First-principles data

crystal, space group, functional, frequency of the lowest Γ-point optical mode (negative values denote imaginary frequencies) [1/cm]
Zn2VO4, C2/m, PET-OMat-S (machine-learned potential), 78.83
Co5TaV2, I4/mmm, MACE-MPA-0 (machine-learned potential), 105.7